First-principles data

[DFT-r2SCAN] Ti substituting for Ni at the Σ5 (310)[001] symmetric tilt grain boundary in CsCl-type NiAl, most stable site, one solute atom per 0.78 nm²: shortest Ti-Al distance from the solute = 2.64 Å, shortest Ti-Ni distance from the solute = 2.65 Å, Hirshfeld magnetic moment on the Ti solute atom = 0.52 μB, Voronoi polyhedral volume of the Ti solute atom = 14.9 Å3